{"compound": "cubic TiBaO3", "method": "GW (G0W0@PBEsol)", "calculated E_gap [eV]": 3.2, "experiment": "band gap = 3.41 eV (thermal gap from high-temperature equilibrium conductivity (above 600 C), conductivity minimum vs PO2)"}
{"compound": "orthorhombic GaAlPAs", "space_group": "Pmm2", "system": "SL with (m, n) = (3, 3)", "method": "GLLB-SC", "calculated E_gap [eV]": 2.1}
{"compound": "trigonal LuYO3", "space_group": "P-3m1", "system": "SL with (m, n) = (2, 2)", "method": "mBJ", "calculated E_gap [eV]": 5.8}
{"compound": "SnS2", "system": "nanosheet", "method": "optB88-vdW", "calculated E_gap [eV]": 1.5}
{"compound": "α-ZrSi", "space_group": "Pnma", "method": "PBEsol", "calculated E_gap [eV]": 0.0, "experiment": "band gap = 0 eV (B27, metallic, no gap)"}
{"compound": "orthorhombic BiMg2Li2As", "space_group": "Pmm2", "system": "SL with (m, n) = (3, 3)", "method": "LDA", "calculated E_gap [eV]": 0.0}
{"compound": "tetragonal IrRe3", "space_group": "I4/mmm", "method": "SCAN", "calculated E_gap [eV]": 0.0}
{"compound": "Al3PAsSb", "space_group": "P3m1", "method": "HSE06", "calculated E_gap [eV]": 1.1}
{"compound": "Sb2SSeTe", "system": "nanosheet, 2L, θ = 180°, Te atop Sb", "method": "HSE03", "calculated E_gap [eV]": 0.4}
{"compound": "Cd2Hg2S2TeSe", "space_group": "Pm", "system": "1 + 1 superlattice", "method": "LDA", "calculated E_gap [eV]": 0.0}
{"compound": "orthorhombic Al2GaPAs2", "space_group": "Imm2", "method": "PBE0@PBE", "calculated E_gap [eV]": 2.8}
{"compound": "ScSbTe3", "system": "nanosheet, parallel-stacked bilayer, Te on top of Sb", "method": "r2SCAN+rVV10", "remark": "doubtful: the gap is so narrow that the bands may be crossed or inverted", "calculated E_gap [eV]": 0.1}
{"compound": "YCl", "system": "nanosheet, parallel-stacked bilayer, Cl on top of Y", "method": "LDA", "calculated E_gap [eV]": 0.0}
{"compound": "PtSSe", "system": "nanosheet, bilayer, parallel stacking, S over S", "method": "HSE06", "calculated E_gap [eV]": 0.9}
{"compound": "chalcopyrite CuAlSe2", "space_group": "I-42d", "method": "TPSS", "calculated E_gap [eV]": 1.0, "experiment": "band gap = 2.71 eV (chalcopyrite)"}
{"compound": "monoclinic ZrHfO4", "space_group": "Pc", "method": "r2SCAN", "calculated E_gap [eV]": 4.3}